DFT results

With scalar-relativistic Hartree-Fock, we obtain for a pair of neutral Li and Mg atoms in vacuum (lowest-lying state found, classical elastic scattering, repulsive part of the interaction, vs. relative kinetic energy) (remark: not checked against measurements) a momentum-transport cross section for collisions at 100 eV of 1.32 Å², a momentum-transport cross section for collisions at 300 eV of 0.598 Å², a momentum-transport cross section for collisions at 1000 eV of 0.185 Å² and a momentum-transport cross section for collisions at 3000 eV of 0.0558 Å². Calculations on HfI4 adsorbed on a full inhibitor layer of aniline (bound by aniline + OH* → C6H6N* + H2O; 4.2 per nm²) on amorphous HfO2 film surface with an areal OH density of 6.7/nm² (1.19 nm² supercell) with transition-state theory on HSE06-D3(BJ)//r²SCAN+rVV10 (remark: not checked against measurements; one patch of a glass that a learned potential made; with estimated vibrations) yield a log10 of the molecular desorption rate constant in s⁻¹ at 150 °C of 9.1, a log10 of the molecular desorption rate constant in s⁻¹ at 250 °C of 10.7 and a log10 of the molecular desorption rate constant in s⁻¹ at 350 °C of 11.9. With r²SCAN on r²SCAN+rVV10 geometries, we obtain for a surface Cl atom (bonded to Al of the adsorbate; 2.6 Å above the adsorbate-free surface's top heavy atom) beside reacted AlMe3 (split into C2H6AlCl (with Cl from the slab, with no bond to the surface) and CH3 (on Si)) on Si(100)-(2×1), with one Cl on each dimer atom (coverage 0.85 per nm²) (remark: other products may be lower) a Bader atomic charge q(Cl) in the electronic ground state of -0.82 e and a Q_Bader of Cl (final state, incl. core-hole charge) of 0.01 e. With r2SCAN meta-GGA, we obtain for interstitial H in tantalum mononitride (space group P-62m) (most favorable position, H surrounded by 4 Ta and 6 N atoms) a Bader charge on H of -0.51 e and a Bader atomic volume of hydrogen of 4.1 Å³. Calculations on the Au impurity on the (0001) surface of ruthenium metal (space group P6_3/mmc) (unreconstructed stepped (01-19) surface, terraces averaging 10.5 Å in width between alternating A- and B-type steps, Au adatom bound to the A-type step (close-packed, square microfacet), 1 Au per 8.1 Å of step length) with DFT (PBEsol) yield a height relative to the unrelaxed step edge of 0.06 Å, a lateral distance from the unrelaxed step edge (positive towards the lower terrace) of 2.26 Å and a shortest Au-Ru interatomic distance of 2.68 Å. Calculations on the gas-phase reaction Al(NEt2)3 → Al(NHEt)(NEt2)2 + C2H4 with CCSD(T)//PBE0-D3(BJ) (remark: not checked against measurements) yield a 298 K reaction enthalpy of 68.6 kJ mol⁻¹. With a collision-limit estimate on r²SCAN-D4//PBE0-D3(BJ), we obtain for the gas-phase reaction BH2I → BHI + H (remark: not checked against measurements) a log10 of an upper bound on the high-pressure rate constant in s⁻¹ at 200 °C of -28.5, a log10 of an upper bound on the high-pressure rate constant in s⁻¹ at 300 °C of -20.6 and a log10 of an upper bound on the high-pressure rate constant in s⁻¹ at 400 °C of -15.0. With rev-vdW-DF2//r²SCAN+rVV10, we obtain for the reaction [C6H17N2Si]* + Mo(MeCp)(CO)2(NO) → [C6H17N2Si]Mo(MeCp)(CO)(NO)* + CO (Mo(MeCp)(CO)2(NO) = dicarbonyl(methylcyclopentadienyl)(nitrosyl)molybdenum) at a full inhibitor layer of bis(dimethylamino)dimethylsilane (bound by SiMe2(NMe2)2 → SiC6H17N2* + ½ H2; 2.0 per nm²) on clean Mo(110) surface (1.54 nm² supercell) (remark: not checked against measurements) a ΔE, separated reactants → adsorbed products of 1.14 eV. Calculations on D513 Cu2Al3(11-20) with 7.8 O atoms per nm², deposited at random and annealed (mean of 2 samples, 142 Å² surface cell) with PBEsol + Boltzmann transport (remark: the same calculation in r2SCAN missed its lab check on pure metals; a wider cell would probably scatter more) yield a drift-momentum loss fraction 1 − p on electron scattering (specular = 0) of 0.691, a ⟨Δρ·d⟩ per surface, average over current directions, thick film of 18.60 μΩ cm nm, an excess resistivity × film thickness per surface, thick-film limit, for current flow along [0001] of 21.77 μΩ cm nm and an excess resistivity × film thickness per surface, thick-film limit, for current flow along [1-100] of 15.41 μΩ cm nm. Calculations on Ge diffusing by the vacancy mechanism in nickel monoaluminide (space group Pm-3m) (occupying the Al lattice site, associated with a missing Al atom) with optB86b-vdW on r²SCAN geometries (remark: not checked against measurements) yield an Eb(solute–vacancy), with Eb > 0 for attraction of 0.22 eV. With rev-vdW-DF2, we obtain for the NiSi(111) slab with one S atom substituted at the Si site 4.9 Å below its Ni/Si-terminated surface (axis convention b < a < c) (remark: this method missed its lab check on pure metals) a S_Si defect formation energy with chemical potentials from gas-phase H2S minus H2 for S and the elemental solid for Si of 0.82 eV. Calculations on an H atom (neighbours Zn at 1.66 Å (which has 3 O), Zn at 1.76 Å (3 O); nearest O at 2.79 and 2.80 Å) at an O vacancy holding one H (charge +1; as H on metal; the missing O was bonded to 1 In and 3 Zn; nearest metals Zn at 1.9 Å, Zn at 1.9 Å, Zn at 2.3 Å, In at 2.4 Å and Ga at 3.6 Å) in amorphous InGaZnO4 cooled from the melt at 270 K/ps with LAK on r²SCAN geometries (remark: such values missed their lab check, which had only other elements; a learned potential made the glass) yield a ²H quadrupole coupling C_Q (eQV_zz/h) of 0.055 MHz and an EFG asymmetry parameter η of 0.60.